Crystal; System; Functional; Remark; Thermodynamic threshold (T = 0 K) [eV]
the gas-phase dissociative ionization e⁻ + Te(NH2)(NHtBu) → Te(NH2)⁺ + NHtBu + 2 e⁻; -; B2GP-PLYP-D3(BJ)//ωB97X-D3(BJ); "not checked against measurements; a ground state's spin is unsure"; 10.23
gas-phase reaction Mo(CO)₅(pyridine) + e⁻ → Mo(CO)₅⁻ + pyridine⁺ + e⁻; py: pyridine; ωB97M-V//ωB97X-D3(BJ); not checked against measurements; 8.69
gas-phase dissociative electron attachment e⁻ + SeCl(NEt2) → Se(NEt2) + Cl⁻; -; B2GP-PLYP-D3(BJ)//ωB97X-D3(BJ); not checked against measurements; -1.05
gas-phase ion-pair formation e⁻ + W(CO)5(SMe2) → W(CO)4(SMe2)⁻ + CO⁺ + e⁻; -; B2GP-PLYP-D3(BJ)//ωB97X-D3(BJ); not checked against measurements; 14.52
gas-phase dissociative electron attachment e⁻ + CoCp(CO)(NMe3) → CoCp(CO)⁻ + NMe3; -; ωB97M-V//ωB97X-D3(BJ); "not checked against measurements; a ground state's spin is unsure; spin-contaminated"; -0.17
gas-phase dissociative electron attachment e⁻ + Ti(SiMe3)(OMe)3 → Ti(SiMe3)(OMe)2⁻ + OCH3; -; PBE0-D3(BJ)//ωB97X-D3(BJ); not checked against measurements; 3.60
gas-phase dissociative ionization e⁻ + Ni(OH)(dmap) → Ni(dmap) + OH⁺ + 2 e⁻; dmap: 1-dimethylamino-2-propoxo; PBE0-D3(BJ)//ωB97X-D3(BJ); not checked against measurements; 17.09
gas-phase ion-pair formation e⁻ + YPhCl2 → YCl2⁺ + Ph⁻ + e⁻; -; r2SCAN-D4//ωB97X-D3(BJ); not checked against measurements; 8.92
the gas-phase ion-pair formation e⁻ + SeCl(NiPr2) → SeCl⁻ + NiPr2⁺ (rearranged) + e⁻; -; PBE0-D3(BJ)//ωB97X-D3(BJ); not checked against measurements; 4.59
gas-phase dissociative ionization e⁻ + MnCp(CO)2(OH2) → MnCp(CO)2 + H2O⁺ + 2 e⁻; -; r2SCAN-D4//ωB97X-D3(BJ); "not checked against measurements; the double hybrid and the other functionals disagree; a ground state's spin is unsure"; 13.07
gas-phase ion-pair formation e⁻ + ScEt2(NH2) → ScEt(NH2)⁺ (rearranged) + C2H5⁻ + e⁻; -; PBE0-D3(BJ)//ωB97X-D3(BJ); not checked against measurements; 8.60
gas-phase ion-pair formation e⁻ + Nb(NtBu)Br → NbBr⁻ + NtBu⁺ (rearranged) + e⁻; -; CCSD(T)//ωB97X-D3(BJ); "not checked against measurements; some of this molecule's thresholds have a large triples correction; a ground state's spin is unsure"; 10.74
gas-phase dissociative electron attachment e⁻ + CrO2(OEt)2 → CrO(OEt)2⁻ + O; -; r2SCAN-D4//ωB97X-D3(BJ); "not checked against measurements; the double hybrid and the other functionals disagree"; 3.99
gas-phase dissociative electron attachment e⁻ + AsMe2(NEt2) → AsMe(NEt2) + CH3⁻; -; B2GP-PLYP-D3(BJ)//ωB97X-D3(BJ); not checked against measurements; 2.55
dissociative ionization of gaseous Ni(CO)₃(PH₃) by electron impact to give Ni(CO)₂(PH₃) + CO⁺ + 2 e⁻; -; CCSD(T)//ωB97X-D3(BJ); "not checked against measurements; some of this molecule's thresholds have a large triples correction"; 15.35
gas-phase dissociative electron attachment e⁻ + Ti(NEt2)4 → Ti(NEt2)3 + NEt2⁻; -; r2SCAN-D4//ωB97X-D3(BJ); not checked against measurements; 2.61
gas-phase dissociative ionization e⁻ + AlCl2(NMe2) → AlCl2 + NMe2⁺ (rearranged) + 2 e⁻; -; PBE0-D3(BJ)//ωB97X-D3(BJ); not checked against measurements; 9.66
the gas-phase dissociative ionization e⁻ + PGMEA → CH3OCH2C(CH3)OC(O)CH3⁺ + H + 2 e⁻; parent molecule: 1-methoxy-2-propyl acetate; CCSD(T)//ωB97X-D3(BJ); -; 10.41
gas-phase dissociative ionization e⁻ + ScCp2H → ScCpH⁺ + Cp + 2 e⁻; -; r2SCAN-D4//ωB97X-D3(BJ); not checked against measurements; 10.14
gas-phase dissociative ionization e⁻ + Bi(NMe2)3 → Bi(NMe2)2 + NMe2⁺ (rearranged) + 2 e⁻; -; B2GP-PLYP-D3(BJ)//ωB97X-D3(BJ); not checked against measurements; 7.71
electron-impact ionization of the gaseous pyridine adduct of AlBr₃ with loss of neutral pyridine, giving AlBr₃⁺ and 2 electrons; py: pyridine; CCSD(T)//ωB97X-D3(BJ); not checked against measurements; 12.30
the gas-phase dissociative electron attachment e⁻ + Co(CO)2(NO)(py) → Co(CO)(NO)(py)⁻ + CO; py: pyridine; r2SCAN-D4//ωB97X-D3(BJ); "not checked against measurements; the double hybrid and the other functionals disagree"; 0.34
C₂H₃⁻ + NbF₄ channel of dissociative electron attachment to Nb(vinyl)F₄ in the gas phase; -; CCSD(T)//ωB97X-D3(BJ); not checked against measurements; 2.10
gas-phase dissociative ionization e⁻ + Ru(NH2)(hfac)(CO)2 → Ru(NH2)(hfac)(CO) + CO⁺ + 2 e⁻; hfac: hexafluoroacetylacetonato; B2GP-PLYP-D3(BJ)//ωB97X-D3(BJ); "not checked against measurements; a ground state's spin is unsure"; 15.78
gas-phase dissociative ionization e⁻ + WCl₅(py) → WCl₄(py)⁺ + Cl + 2 e⁻; py: pyridine; r2SCAN-D4//ωB97X-D3(BJ); not checked against measurements; 10.06
gas-phase dissociative electron attachment e⁻ + Te(NEtMe)2 → Te(NEtMe)⁻ + NEtMe; -; PBE0-D3(BJ)//ωB97X-D3(BJ); not checked against measurements; 0.06
the gas-phase dissociative ionization e⁻ + SnMe3(SMe) → SnMe3⁺ + SMe + 2 e⁻; -; CCSD(T)//ωB97X-D3(BJ); not checked against measurements; 9.49
the gas-phase dissociative electron attachment e⁻ + Ga(NH2)(NHtBu)2 → Ga(NHtBu)2 + NH2⁻; -; B2GP-PLYP-D3(BJ)//ωB97X-D3(BJ); not checked against measurements; 3.11
gas-phase dissociative ionization e⁻ + HfCl2(OMe)2 → HfCl2(OMe) + OCH3⁺ (rearranged) + 2 e⁻; -; CCSD(T)//ωB97X-D3(BJ); not checked against measurements; 12.48
gas-phase dissociative ionization e⁻ + Ni(OH)(iPr-amd) → Ni(iPr-amd) + OH⁺ + 2 e⁻; iPr-amd: N,N'-diisopropylacetamidinato; B2GP-PLYP-D3(BJ)//ωB97X-D3(BJ); not checked against measurements; 16.34
the gas-phase dissociative ionization e⁻ + W(vtms)(CO)4 → W(vtms)(CO)3 + CO⁺ + 2 e⁻; vtms: vinyltrimethylsilane; B2GP-PLYP-D3(BJ)//ωB97X-D3(BJ); not checked against measurements; 15.60
gas-phase dissociative ionization e⁻ + Si(NH2)(NMe2)2 → Si(NH2)(NMe2)⁺ + NMe2 + 2 e⁻; -; CCSD(T)//ωB97X-D3(BJ); not checked against measurements; 9.80